Computed values

formula	symmetry	theory	G [GPa]	Young's modulus [GPa]
hexagonal ZrReGe	No. 189	r²SCAN	122	306
SrAuGa	P213	r²SCAN	12	33